PBEsol predicts that the band of the torsion of OH bonded to Si (one mode per cell) at the reacting site after the step Hf-O-H* + SiMe3(NMe2) → Hf-O-SiMe3* + HNMe2 (earlier: HfCl4 binds at O-H and loses Cl as HCl, then H2O replaces the grafted group's Cl with OH, releasing HCl (three times)) on (101) surface of α-cristobalite SiO2 with 4.9 Q³ silanols/nm² (1.6 nm² surface cell) (remark: not checked against measurements; another conformer than in r2SCAN+rVV10; a dipole slope is far from the other methods'; the product may have lower forms; rough, from few k-points) has an IR band intensity per simulation cell (sum over both field directions parallel to the surface) of 150 km/mol.